At the r2SCAN+rVV10 level, the ligand transfer F* + SiCl2(CH3)2 → Cl* + SiFCl(CH3)2, which hands Cl to a top Y atom (originally bonded to 3 O and 3 F) on fluorinated Y2O3(111) surface of the bixbyite phase at a F coverage of 3.1 nm⁻² (periodic surface cell, 1.94 nm² in area) shows a length of the Cl–Y bond formed in the reaction, in the product geometry of 2.78 Å.